Calculated properties

Task: estimate the rVV10 result for rhombohedral CaPb$_2$Br$_6$ (space group R-3m).
Answer: lowest zone-centre optic mode frequency (negative when imaginary) 17.00 cm⁻¹

Task: estimate the PET-OMat-S (machine-learned potential) result for beta-Mn2V2O7 (space group C2/m) (-0.8% biaxial strain in the (001) plane).
Answer: lowest zone-centre optic mode frequency (negative when imaginary) 66.65 cm⁻¹

Q: What does LDA give for hexagonal vanadium diboride ((0001) plane strained biaxially by -2.4%, remaining dimensions unchanged)?
A: The lowest zone-centre optic mode frequency (negative when imaginary) is 528.2 cm⁻¹.

Task: estimate the PET-OMAD-S (machine-learned potential) result for In4Sn4SbAs3 (space group P-43m).
Answer: lowest zone-centre optic mode frequency (negative when imaginary) -66.64 cm⁻¹

Q: What does HSE06 give for La2AlTe (space group R-3m)?
A: The lowest zone-centre optic mode frequency (negative when imaginary) is 93.78 cm⁻¹.

Task: estimate the PET-OMat-S (machine-learned potential) result for InBN2 (space group P-3m1).
Answer: lowest zone-centre optic mode frequency (negative when imaginary) -589.8 cm⁻¹

Task: estimate the PET-OMat-S (machine-learned potential) result for monoclinic Hf$_2$TiVO$_8$ (space group C2/m).
Answer: lowest zone-centre optic mode frequency (negative when imaginary) -76.91 cm⁻¹

Q: What does PBEsol give for hexagonal RbKNaAs (space group P6$_3$mc)?
A: The lowest zone-centre optic mode frequency (negative when imaginary) is 46.50 cm⁻¹.

Q: What does PET-OMat-S (machine-learned potential) give for monoclinic RbRh$_3$O$_6$ (space group C2/m)?
A: The lowest zone-centre optic mode frequency (negative when imaginary) is 52.49 cm⁻¹.

Q: What does PET-OMAD-S (machine-learned potential) give for tetragonal V$_7$Ag (space group I4/mmm)?
A: The lowest zone-centre optic mode frequency (negative when imaginary) is 123.1 cm⁻¹.

Q: What does PBEsol give for AlH3 (space group R-3c) (at 5 GPa)?
A: The lowest zone-centre optic mode frequency (negative when imaginary) is 285.8 cm⁻¹, the average ε$_∞$ is 5.446, the directionally averaged long-wavelength refractive index is 2.334 and the birefringence (n$_e$ − n$_o$) is 0.015.

Q: What does MACE-MPA-0 (machine-learned potential) give for monoclinic CsGa$_5$S$_8$ (space group C2/m) (remark: doubtful: it relaxed to a cell whose proportions differ from the given one's by over 8%)?
A: The lowest zone-centre optic mode frequency (negative when imaginary) is 24.03 cm⁻¹.

Task: estimate the PBEsol result for PbMnWO6 (space group P312) (remark: doubtful: two programs disagree under PBEsol).
Answer: lowest zone-centre optic mode frequency (negative when imaginary) 46.80 cm⁻¹

Task: estimate the PBEsol result for tetragonal In$_2$B$_2$PSb$_3$ (space group P-4m2).
Answer: lowest zone-centre optic mode frequency (negative when imaginary) 19.45 cm⁻¹

Q: What does PBEsol give for trigonal CdZn$_2$S$_3$ (space group P3m1)?
A: The lowest zone-centre optic mode frequency (negative when imaginary) is 46.97 cm⁻¹, the average ε$_∞$ is 6.240 and the directionally averaged long-wavelength refractive index is 2.498.

Task: estimate the MACE-MPA-0 (machine-learned potential) result for trigonal Mn$_3$Co$_3$Ni$_4$ (space group P3m1).
Answer: lowest zone-centre optic mode frequency (negative when imaginary) 43.50 cm⁻¹

Task: estimate the PBEsol result for La2Pd2Sn (space group P4/mbm).
Answer: lowest zone-centre optic mode frequency (negative when imaginary) 49.79 cm⁻¹

Q: What does MACE-MPA-0 (machine-learned potential) give for tetragonal ZnRuPd$_6$ (space group P4/mmm)?
A: The lowest zone-centre optic mode frequency (negative when imaginary) is 97.64 cm⁻¹.

Task: estimate the MACE-MPA-0+D3(BJ) (machine-learned potential) result for trigonal CdAl$_2$GeO$_6$ (space group P-3m1).
Answer: lowest zone-centre optic mode frequency (negative when imaginary) 65.81 cm⁻¹

Q: What does r2SCAN give for VNi2Al (space group P4/mmm) (+2% biaxial strain in the (001) plane)?
A: The lowest zone-centre optic mode frequency (negative when imaginary) is 170.5 cm⁻¹.

Q: What does PBEsol give for monoclinic Ca$_2$Sc$_3$Se$_6$ (space group C2/m)?
A: The lowest zone-centre optic mode frequency (negative when imaginary) is 99.06 cm⁻¹.

Task: estimate the rVV10 result for triclinic C$_{10}$H$_8$N$_2$O$_2$Se (space group P-1).
Answer: lowest zone-centre optic mode frequency (negative when imaginary) 39.13 cm⁻¹

Q: What does r2SCAN give for rhombohedral NaUO$_4$ (space group R-3m) (+2.4% (0001) biaxial strain)?
A: The lowest zone-centre optic mode frequency (negative when imaginary) is 116.8 cm⁻¹.

Task: estimate the PBEsol result for tetragonal BaZn$_3$Si (space group P4/nmm).
Answer: lowest zone-centre optic mode frequency (negative when imaginary) 53.16 cm⁻¹

Task: estimate the r2SCAN+D3(BJ) result for triclinic C$_{10}$H$_{24}$Cu$_2$N$_4$O$_8$ (space group P-1) (remark: not the ground state).
Answer: lowest zone-centre optic mode frequency (negative when imaginary) 54.57 cm⁻¹

Task: estimate the MACE-MPA-0 (machine-learned potential) result for hexagonal Ir$_9$Pt (space group P-6m2).
Answer: lowest zone-centre optic mode frequency (negative when imaginary) 27.54 cm⁻¹

Q: What does PET-OMat-S+D3(BJ) (machine-learned potential) give for trigonal Hf$_3$SnS$_7$Se (space group P3m1)?
A: The lowest zone-centre optic mode frequency (negative when imaginary) is 18.05 cm⁻¹.

Task: estimate the r2SCAN result for Ga2AlAsN2 (space group C2221).
Answer: lowest zone-centre optic mode frequency (negative when imaginary) 123.4 cm⁻¹, average ε$_∞$ 7.726 and directionally averaged long-wavelength refractive index 2.780

Q: What does HSE06+D3(BJ) give for monoclinic C$_4$HClN$_2$S$_2$ (space group P2$_1$/c) (under 1 GPa)?
A: The lowest zone-centre optic mode frequency (negative when imaginary) is 33.54 cm⁻¹.

Q: What does EAM (force field) give for TiCo4Al3 (space group I4/mmm)?
A: The lowest zone-centre optic mode frequency (negative when imaginary) is 91.33 cm⁻¹.

Q: What does rVV10 give for p-chloranil (C$_6$Cl$_4$O$_2$) (under 1.5 GPa)?
A: The lowest zone-centre optic mode frequency (negative when imaginary) is 26.74 cm⁻¹.

Task: estimate the MACE-MPA-0 (machine-learned potential) result for orthorhombic Nb$_{15}$Mo (space group Cmmm).
Answer: lowest zone-centre optic mode frequency (negative when imaginary) 67.55 cm⁻¹